DFT results

Within r2SCAN+SOC, Y substituting for Zr in ZrIr2In in P4/mmm (1 in 8) (remark: doubtful: it includes the strain energy of another functional's geometry) is found to have a substitutional energy of -0.1 eV.

Sc substituting for Fe in FeB in Cmcm (1 in 12) was studied in DFT (r2SCAN), where its substitutional energy equals 0.6 eV.

A Ni_{Zn} center in LaPdZnGe2 in #119 (1 out of 5) was studied in PET-OMat-S (machine-learned potential), where its substitutional energy equals -0.3 eV.

Within SevenNet-0 (machine-learned potential), a Cl_{O} center (site 4 of 4) in BaSnTi2O6 in #99 (1 out of 24) (remark: doubtful: it relaxed to a cell whose proportions differ from the given one's by over 8%) is found to have a substitutional energy of 2.3 eV.